Calculations on the reaction Ti(C6H6)2(g) + 3 [Al(CH3)2Cl]2(g) + 9/2 H2(g) → Al3Ti(s) + 3 Al(CH3)Cl2(g) + 2 C6H6(g) + 9 CH4(g) with ωB97M(2) with measured sublimation enthalpies and rev-vdW-DF2's formation energy of the solid (remark: the same calculation in ωB97M-V missed its lab check) yield a ΔH_rxn(298 K) of -2.33 eV.

With r²SCAN+rVV10, we obtain for (cyclopentadienyl)tris(dimethylamido)hafnium adsorbed on a full inhibitor layer of hexafluoroacetylacetone (enol) (bound by Hhfac → C5HO2F6* + ½ H2; 2.7 per nm²), less one molecule per cell, on bare Cu(111) (1.48 nm² cell) (remark: not checked against measurements; the inhibitors move aside, over an unknown barrier) a non-dissociative adsorption energy (negative if bound) of -1.24 eV.

Calculations on CH3CH2CH2CH3* dissociation to CH3CH2CH2CH2* + H* at the (110) surface of molybdenum with r²SCAN+rVV10//rev-vdW-DF2 (remark: not checked against measurements) yield a Δ_rE for separately adsorbed species of -0.90 eV.

With rev-vdW-DF2, we obtain for Mo(NH3)Cl5* rearrangement to Mo(HCl)(NH2)Cl4* over Mo/N-terminated β-Mo2N(001) (remark: this method puts whole depositions too far uphill) a Δ_rE for separately adsorbed species of 2.01 eV.

With optB88-vdW//rev-vdW-DF2, we obtain for CCHCHCHCHC* on Si-terminated C54-TiSi2(111) (remark: the same calculation in rev-vdW-DF2 missed its lab check) an energy of formation from CH4(g) and H2(g) of 7.17 eV.

With HSE06 on r²SCAN+rVV10 geometries, we obtain for hexagonal wurtzite GaN having Mg on 12.5% of its cation sites and compensating vacancies on 4.17% of its N sites (stress-free, one quasi-random Ga42Mg6N46 cell, uniform polarization reversal through the layered hexagonal structure) a calculated band gap E_g (at the transition state) of 0.9 eV.

Calculations on an O vacancy near the SiO2/4H-SiC(11-20) interface (0.0 Å into the amorphous SiO2 from interface 1, total charge 0, reaction: Si-Si + H2 → Si-H + H-Si) with HISS (remark: one path at one site in one model; may include a change elsewhere in the stack; the reactants have a lower arrangement; not checked against measurements) yield a barrier for the forward reaction of 2.02 eV and a total-energy change from initial to final state of -0.10 eV.

With r2SCAN meta-GGA, we obtain for w-AlN with 6.25% O on the anion sublattice and 2.08% compensating vacancies on the cation sublattice ((0001) film at +1% biaxial strain, Al47N45O3 cell) (remark: not checked against measurements) a lattice parameter a of 3.139 Å and a unit-cell parameter c of 4.940 Å.

With r²SCAN with a full core hole, we obtain for an O atom (neighbours Zn at 1.91 Å (which has 4 O), Zn at 1.99 Å (5 O), In at 2.13 Å (5 O), Zn at 2.35 Å (5 O)) in amorphous mixed oxide of indium, gallium and zinc in the atomic proportions 5:1:3 (defect-free, quenched sample 2, 1 eV broadening, energy scale calibrated to ZnO's measured peak) (remark: such values missed their lab check; a learned potential made the glass) an O K-edge absorption onset at a cross section of 0.25 Mb of 531.47 eV, an intensity-weighted mean energy of the O K-edge absorption (528–548 eV) of 538.26 eV and an O K-edge absorption peak energy (single peak) of 534.4 eV.

With ωB97M-V/SMD//B3LYP-D4, we obtain for the aqueous-phase hydrolysis of the Ga-As linkage by H3O⁺ in the Ga(OH)2(H2O)-AsH2 cluster representing GaAs (2 further explicit waters, etchant at 1 mol/L, hydrolysis) (remark: this method missed its lab check; the metal has fewer neighbors than in many solids, so may react far more easily than its film; the metal may hold too few waters; ωB97M-V's barriers on metals are below measured ones) a gas-phase electronic contribution to ΔG‡ at 25 °C of 120.4 kJ mol⁻¹, an implicit solvation term in ΔG‡ (25 °C) of -37.0 kJ mol⁻¹, a ΔZPE‡ at 25 °C of -12.7 kJ mol⁻¹, a finite-temperature enthalpy correction to the Gibbs free energy barrier (without ZPVE) at 25 °C of -1.7 kJ mol⁻¹ and an entropic barrier −TΔS‡ at 25 °C of 3.6 kJ mol⁻¹.

With ωB97X-D3(BJ), we obtain for the gas-phase protolysis Ir(EtCp)(cod) + HCl → Ir(cod)Cl + EtCpH (EtCpH: 1-ethylcyclopentadiene, cod: 1,5-cyclooctadiene) a r_Ir–Cl (new bond in product 1) of 2.29 Å, a MBO(Ir–Cl) for the new bond in the first product of 0.84, a Hirshfeld stockholder charge on the first product's iridium atom of 0.24 e, a H-C distance (new bond, second product) of 1.11 Å and a MBO of the newly formed H–C bond in product 2 of 0.92.

Calculations on a-InGaZnO (In:Ga:Zn = 3:1:1) with one O atom replaced by N (mean over sites) with HISS (remark: a learned potential made the glass; not checked against measurements, and a related check on crystals missed; the sites that gave a value needn't be typical) yield an energy of the oxygen vacancy filling reaction with half a molecule of N2 (defect charge +2 unfilled and -1 filled, Fermi level at the conduction band minimum, negative if favoured) of 0.17 eV.